AuPd (Pmma) by N12 → volume per atom 16 Å^3/atom
ScZrPd4Ga2 (P-6m2) by LDA (remark: doubtful: it includes the strain energy of another functional's geometry) → formation energy -0.8 eV per atom
Sc2TeSe (P-6m2) by RPA@r²SCAN → formation energy -1.5 eV per atom
PtCu2Ag (I-4m2) by PBEsol (remark: without LO-TO splitting) → ω_max(Γ) 217 cm⁻¹
Al8P7As (R3m) by PET-OMAD-S (machine-learned potential) → shear modulus (VRH average) 41.85 GPa, Young's modulus (Voigt–Reuss–Hill average) 107.1 GPa, C11 144.8 GPa, C12 53.38 GPa, C13 44.12 GPa, C33 154.2 GPa
Al2GaBAs4 (Amm2), constrained to the GaAl2BP4 lattice by r2SCAN → avg. NN distance rNN 2.196 Å, first-shell ⟨d⟩ at the As site 2.244 Å
TaRhSn (F-43m), +3% biaxial strain in the (001) plane by HSE06 → theoretical bandgap energy 1.3 eV
gallium orthoniobate (F-43m) by mBEEF (remark: doubtful) → direction-averaged hole mass mh (harmonic mean) 4.201 mₑ
MoMn4 (I4/m) by PBEsol+DMFT → largest persistent d-electron local moment in the paramagnet 3.087 μB, largest instantaneous d-shell magnetic moment 3.394 μB
AlAuS2 (Pccm) by r²SCAN+D4 → direction-averaged hole mass mh (harmonic mean) 0.315 mₑ, energy difference ΔE with respect to the R-3m phase 58.64 meV per atom
Cd5Au (P-62m), constrained to the AuAg5 lattice by r2SCAN → e-ph resistivity at 300 K (I ∥ ab) 4.813 μΩ cm, phonon-limited electrical resistivity ρc at 300 K 3.203 μΩ cm, dimensionless electron–phonon coupling λel-ph 0.192, electron mean free path λ (300 K) 31.03 nm
Ba3CoN2O (P4/mmm) by PBEsol → lowest ω_opt(Γ) (< 0 if imaginary) 45.73 cm⁻¹
Rh3V (P6_3/mmc) by HSEsol → theoretical bandgap energy 0.0 eV
MoRb3O3F3 (R3) by PBEsol → formation energy -2.5 eV per atom
Ga2Ag2SeSTe2 (P1) by SevenNet-0 (machine-learned potential) → lowest ω_opt(Γ) (< 0 if imaginary) 29.80 cm⁻¹
GaPt2Sr2 (C2/m) by r2SCAN → cell length a 7.205 Å, b 9.538 Å, unit-cell parameter c 4.299 Å, density 8.897 g/cm³, avg. NN distance rNN 2.821 Å, average distance between Sr and its 15 nearest neighbours 3.474 Å